Calculated properties

compound  space group  method  remark  result
PuSF  P4/nmm, #129  DFT (r2SCAN)  -  C_abs/V of a small sphere in water (400–700 nm) 3.5 μm²/μm³; C_abs/V of a small sphere in water (700–1350 nm) 5.8 μm²/μm³
Pd4SnSb3  Imm2, #44  DFT (r2SCAN)  -  bulk modulus B0 117 GPa
K3Dy2YO6  C2/m  r²SCAN shifted to the HSE06 gap  -  n(0) 1.80; high-frequency relative permittivity 3.25; real refractive index (589 nm) 1.83; Δn(λ → ∞) 0.070; birefringence (λ = 589 nm) 0.076; Abbe no. 43
YZr3Zn4  R-3m, #166  DFT (r2SCAN)  -  ρλ along the worst axis 22.9 ×10⁻¹⁶ Ω m²
Sr2IrPtZn6  Fm-3m  DFT (r2SCAN)  -  color coordinate L* 65; colour parameter a* 0.00; b* value -6; C*ab 6
La2Pd3Sn5  Ibam, #72  DFT (r2SCAN)  -  calculated electronic band gap 0.00 eV
Ca2Mg2Ni15  R-3m, #166  DFT (r2SCAN)  -  magnetisation μ0M 0.33 T; spin polarisation at the Fermi level -65 %
CeNdH2Br4  P-6m2, #187  r²SCAN+rVV10  4f levels left out  calculated electronic band gap 0.95 eV
KVCl5  Imm2, #44  r²SCAN+U+rVV10  -  E_above_hull 96 meV/atom; D_calc 1.98 g cm⁻³
YZrAu4Zn2  P4/mmm, #123  DFT (r2SCAN)  -  C_abs/V of a small sphere in water (400–700 nm) 22 μm²/μm³; C_abs/V of a small sphere in water (700–1350 nm) 5.7 μm²/μm³
C4H3N2O3PZn  P2_1/c, #14  r²SCAN+rVV10  -  formation energy from the elements -0.69 eV/atom
Co4Al3Ge  Pmmm, #47  DFT (r2SCAN)  -  C44 99.2 GPa; C55 138 GPa; C66 134 GPa
Ta2Nb5Sn  I4/mmm, #139  DFT (r2SCAN)  -  density of electronic states at εF 1.08 per eV per atom
BaPdO3  R-3m, #166  DFT (r2SCAN)  -  atomic volume 14.4 Å³/atom
Y7Zn  P4/mmm  DFT (r2SCAN)  -  fractional change in magnetic moment per fractional change in volume 0.42; modulus of hydrostatic compression 42.4 GPa
Ir3ZnB2  Pmma, #51  DFT (r2SCAN)  -  mean Bader atomic volume of iridium 16.0 Å^3; mean Bader atomic volume of zinc 10.8 Å^3; mean Bader atomic volume of boron 6.1 Å^3
ordered CsHg0.5Zn1.5F6  C2/m, #12  DFT (r2SCAN)  -  5d-projected local density of states at the Fermi level per eV per mercury atom 0.33; 3d-projected local density of states at the Fermi level per eV per zinc atom 0.34; 2p-projected local density of states at the Fermi level per eV per fluorine atom 0.21
RaYBr5  C2/c, #15  r²SCAN+rVV10  -  main component Vzz of the EFG tensor at Ra 6.17 ×10²¹ V/m²; radium electric field gradient (EFG) asymmetry parameter 0.38; main component Vzz of the EFG tensor at Y 4.82 ×10²¹ V/m²; yttrium electric field gradient (EFG) asymmetry parameter 0.88
CaFe2Ti2(PO4)6  R3, #146  r²SCAN+U  -  formation energy from the elements -2.52 eV/atom
NbV2Ru3  P4/mmm, #123  DFT (r2SCAN)  -  4d-projected local density of states at the Fermi level per eV per niobium atom 0.52; 3d-projected local density of states at the Fermi level per eV per vanadium atom 1.02; 4d-projected local density of states at the Fermi level per eV per ruthenium atom 0.44
BaPa2N4  Fd-3m, #227  r²SCAN shifted to the HSE06 gap with spin–orbit coupling  -  n(0) 2.53; high-frequency relative permittivity 6.40; real refractive index (589 nm) 2.68; Abbe no. 12; direct-transition absorption onset at α = 1 × 10⁴ cm⁻¹ 3.28 eV; calculated energy difference ΔE (absorption onset minus band gap) 0.18 eV
YMgIr4  F-43m, #216  DFT (r2SCAN)  -  C_abs/V of a small sphere in water (400–700 nm) 10 μm²/μm³; C_abs/V of a small sphere in water (700–1350 nm) 3.2 μm²/μm³
TlGeAsO6  P312, #149  DFT (r2SCAN)  -  6s-projected electron count per Tl site in the occupied bands 0.8; occupied Tl 6s band center relative to the valence band maximum -5.30 eV; 6p-projected electron count per Tl site in the occupied bands 0.7; occupied Tl 6p band center relative to the valence band maximum -3.28 eV; 4s-projected electron count per Ge site in the occupied bands 0.6; occupied Ge 4s band center relative to the valence band maximum -7.33 eV
Ti4Fe7Ge6  Im-3m, #229  DFT (r2SCAN)  -  Bader partial charge averaged over Ti sites 1.37 e; Bader partial charge averaged over Fe sites -0.17 e; Bader partial charge averaged over Ge sites -0.71 e
NdNiSn  Pnma, #62  DFT (r2SCAN)  -  5p-projected electron count per Sn site in the occupied bands 3.0; Sn 5p-band center vs. EF (occupied states) -2.38 eV
KNaSiF6  Pnma, #62  hybrid DFT (HSE06)  -  calculated direct gap Eg^dir 9.63 eV; calculated band gap with SOC 9.62 eV
CaLa2Y2  R-3m  DFT (r2SCAN)  -  color coordinate L* 81; colour parameter a* 1; b* value -1; C*ab 1
Mg4Ag15Al  P4/mmm  DFT (r2SCAN)  -  color coordinate L* 91; colour parameter a* 8; b* value 20; C*ab 21
La8SnSb3Te4  R-3m, #166  r²SCAN+rVV10  -  ε1 at 633 nm 8.4; ε″(633 nm) 6.3
Sn(BF4)2  C2/m, #12  r²SCAN+rVV10  -  2p-projected electron count per F site in the occupied bands 5.5; occupied F 2p band center relative to the valence band maximum -3.41 eV
Zr2CrAl3  P6_3/mmc, #194  DFT (r2SCAN)  -  atomic volume 17.7 Å³/atom
La4Ir  I4_1/amd, #141  DFT (r2SCAN)  -  C11 63.5 GPa; C12 27.4 GPa; C13 22.3 GPa; C33 52.9 GPa; C44 15.3 GPa; C66 14.8 GPa